DFT results

Formula, Symmetry, System, Theory, Remark, Result
P1 Sb2 Y3, "P-3m1, No. 164", "(0001) plane strained biaxially by +1.5%, remaining dimensions unchanged", r²SCAN, -, mean distance to the nearest neighbour 3.014 Å; shortest distance from P to its first shell of neighbours 2.933 Å; longest distance from P to its first shell of neighbours 2.933 Å
V2Au3Zn, P4/mmm, on the lattice of V2Pt3Zn, r²SCAN, -, mean distance to the nearest neighbour 2.698 Å; mean distance from the Au site to its 12 nearest neighbours 2.713 Å
In2 Pb1 Te4, "I422, No. 97", constrained to the BaIn2Te4 lattice, HSE, -, mean distance to the nearest neighbour 2.944 Å; mean distance from the Pb site to its 8 nearest neighbours 3.648 Å
Cr2Cu5Ni, I4/mmm, on the lattice of Cr2Co5Ni, r²SCAN, -, mean distance to the nearest neighbour 2.468 Å; mean distance from the Cu site to its 12 nearest neighbours 2.527 Å
Co7 Sn1, "Fm-3m, No. 225", constrained to the Rh7Sn lattice, GGA-PBEsol, -, mean distance to the nearest neighbour 2.716 Å; mean distance from the Co site to its 12 nearest neighbours 2.716 Å
Cd1 F1 O2 Sb1, "P2_1/m, No. 11", "ε = +2% along [010], all other strain components zero", HSE06+D3, -, mean distance to the nearest neighbour 2.054 Å; shortest distance from O to its first shell of neighbours 1.962 Å; longest distance from O to its first shell of neighbours 2.154 Å
CrFe2Co, I-4m2, on the lattice of CrFe2Rh, GGA-PBEsol, doubtful, mean distance to the nearest neighbour 2.550 Å; mean distance from the Co site to its 12 nearest neighbours 2.562 Å
Heusler MnCo2Ge, -, "(001) plane strained biaxially by +3%, remaining dimensions unchanged", GGA-PBEsol, -, mean distance to the nearest neighbour 2.497 Å; shortest distance from Ge to its first shell of neighbours 2.497 Å; longest distance from Ge to its first shell of neighbours 2.497 Å
Ga2 Mo3 Ru3, "R3m, No. 160", "(0001) plane strained biaxially by +3%, remaining dimensions unchanged", r²SCAN, -, mean distance to the nearest neighbour 2.613 Å; shortest distance from Mo to its first shell of neighbours 2.556 Å; longest distance from Mo to its first shell of neighbours 2.749 Å
Pb2 Ta1, "Fddd, No. 70", "ε = +3% along [010], all other strain components zero", r²SCAN, -, mean distance to the nearest neighbour 2.996 Å; shortest distance from Pb to its first shell of neighbours 2.965 Å; longest distance from Pb to its first shell of neighbours 3.809 Å
Au2 Ni1 Sn4, "R-3m, No. 166", constrained to the PdAu2Sn4 lattice, r²SCAN, -, mean distance to the nearest neighbour 2.712 Å; mean distance from the Ni site to its 8 nearest neighbours 2.722 Å
Ca2 Cu1 O8 Pb1 Si2, "P-3m1, No. 164", constrained to the BaCa2CuSi2O8 lattice, r²SCAN, -, mean distance to the nearest neighbour 1.817 Å; mean distance from the Pb site to its 6 nearest neighbours 2.698 Å
skippenite (Bi2Se2Te), R-3m, "+3.6% uniaxial strain along [0001], other dimensions held", HSE06+D3, -, mean distance to the nearest neighbour 2.931 Å; shortest distance from Bi to its first shell of neighbours 2.856 Å; longest distance from Bi to its first shell of neighbours 3.229 Å
Ru3 Si3 W1 Zr2, "Amm2, No. 38", "(001) plane strained biaxially by +3%, remaining dimensions unchanged", r²SCAN, -, mean distance to the nearest neighbour 2.564 Å; shortest distance from Si to its first shell of neighbours 2.449 Å; longest distance from Si to its first shell of neighbours 2.840 Å
paraelectric LiTaO3, -, strained +4.5% in shear between [0001] and [1-100], HSE, -, mean distance to the nearest neighbour 1.967 Å; shortest distance from O to its first shell of neighbours 1.965 Å; longest distance from O to its first shell of neighbours 2.003 Å
Lu3RuGa2Zn3, P-62m, on the lattice of Sc3RuGa2Zn3, r²SCAN, -, mean distance to the nearest neighbour 2.607 Å; mean distance from the Lu site to its 15 nearest neighbours 3.114 Å